First-principles data

| Formula | Symmetry | Case | Theory | Remark | Result | observed |
|---|---|---|---|---|---|---|
| ScIrSn | P-62m, #189 | - | DFT-r2SCAN | - | calculated bandgap 0.00 eV | - |
| SnRu2Mo4Se8 | P-1, #2 | - | r2SCAN+rVV10 | - | calculated density 7.21 g/cm^3; E_coh per atom 4.69 eV/atom; density of states at the Fermi energy 0.464 per eV per atom | - |
| KNiIn4 | Cmcm | (010) surface, another cut, no spin | DFT-r2SCAN | - | surface energy σ 0.57 J/m2 | - |
| orthorhombic Ni4B3(010) slab | - | - | RPBE | - | E_ads(C) from RPBE 1.11 eV; E_ads(O) from RPBE -0.97 eV; DFT-RPBE ΔΔE_ads(C − O) 2.08 eV | - |
| sodium cadmium orthophosphate | Fdd2, #43 | - | r2SCAN+rVV10 | - | net spin moment 0.00 μB/atom | - |
| Gd3O4I | I-4m2, #119 | - | BEEF-vdW, with faces that a learned potential relaxed and DFT didn't | - | nanoparticle formation energy ΔE_f at a size of 5 nm, using slab models relaxed only with a machine-learned interatomic potential -3.011 eV/atom | - |
| crystal of MoS2 with niobium doping of 10^19.5 per cm³, thermally annealed at 425 °C following 925 °C growth at anion share 0.9 under hydrogen at 10^−3.5 bar | - | - | VASP (PBEsol) | hydrogen from H2 or its compound with the anion, whichever gives it the lower chemical potential | log10 of the hole concentration in cm⁻³ 19.04; acceptor energy level 0.0980 eV; dopant supersaturation -0.859 eV | - |
| Ba2Ir | P4_2/mnm, #136 | - | DFT-PBE | - | formation enthalpy -0.09 eV/atom | - |
| ordered Mg0.5Zn0.5Te | I-42d, #122 | - | r2SCAN+rVV10 | - | calculated density 4.64 g/cm^3; decomposition energy (negative if stable) 15 meV/atom; E_coh per atom 2.88 eV/atom | - |
| InSe: monolayer InSe with 2 O added and 1 Se removed, structure b00c99 | - | - | Our DFT code (PBEsol) | - | energy relative to the initial configuration -1.20 eV | - |
| GaAlS3(010) slab | Cc, #9 | - | HSE06, with the vacuum from r2SCAN+rVV10 | - | HSE06 ionization potential of the most stable surface 6.71 eV; electron affinity χ calculated with HSE06 3.25 eV | - |
| Sr2CuO2Br | R-3m, #166 | - | DFT-r2SCAN | - | calculated density 4.36 g/cm^3; decomposition energy (negative if stable) -5 meV/atom; E_coh per atom 4.70 eV/atom | - |
| MgTeO4 | P2/c, #13 | - | r2SCAN+rVV10 | - | formation enthalpy -1.84 eV/atom | - |
| NaCl-type magnesium selenide | - | - | r2SCAN+rVV10 | - | formation enthalpy -1.47 eV/atom | formation enthalpy = -272 kJ/mol (NaCl type (B1), 298 K) |
| AlSbO4 | P-421m | - | DFT-r2SCAN | - | calculated density 5.76 g/cm^3; decomposition energy (negative if stable) -106 meV/atom; E_coh per atom 5.23 eV/atom | - |
| 1000 °C-grown GaAs + 20% GaP alloy (anion share 0.58, Be dopant at 10^18.8 atoms/cm³) | - | - | VASP (PBEsol) | - | log10 of the hole concentration in cm⁻³ 18.80; dopant supersaturation -0.920 eV | - |
| Zr3RhIr2Sn3 | P-6 | - | DFT-r2SCAN | - | calculated density 10.70 g/cm^3; decomposition energy (negative if stable) 20 meV/atom; E_coh per atom 5.96 eV/atom; density of states at the Fermi energy 0.16 per eV per atom | - |
| BaTh4N5 | P4/nmm, #129 | - | r2SCAN+rVV10 | - | calculated density 10.42 g/cm^3; decomposition energy (negative if stable) 54 meV/atom; E_coh per atom 6.83 eV/atom; density of states at the Fermi energy 0.29 per eV per atom | - |
| MgCd | Pmma | (100) surface | DFT-PBE | - | work function φ 3.88 eV | - |
| ThOI2 | R3m, #160 | - | optB86b-vdW | - | calculated bandgap 1.46 eV | - |
| cation-first Al3InAsSb3/AlGa3Sb4 interface with AlGa3Sb4 under +0% strain | - | - | VASP (LAK) | positive if it keeps its carrier in the second material | valence band discontinuity 0.317 eV; CB offset -0.128 eV | - |
| Ba4Pd9Ag4 | R-3m, #166 | - | DFT-r2SCAN | - | net spin moment 0.00 μB/atom | - |
| GaSe, doped with 10^17.5 cm⁻³ Cd, grown at 600 °C with anion share 1 | - | - | VASP (PBEsol) | - | log10 of the hole concentration in cm⁻³ 17.40; acceptor energy level 0.0635 eV; dopant supersaturation 0.0348 eV | - |
| AcSBr | F-43m, #216 | - | r2SCAN+rVV10 | - | net spin moment 0.00 μB/atom | - |